crystal; space group; case; functional; integrated spin density summed over all Nb sites [electrons]; integrated spin density summed over all O sites [electrons]; integrated spin density summed over all Si sites [electrons]; integrated spin density summed over all Zr sites [electrons]
monoclinic zirconia; P2₁/c; Si_Zr–Nb_Zr pair, charge state -1, total spin 1, approximate point group C1; r2SCAN on HSE06 geometries; 1.43; 0.40; 0.01; 0.16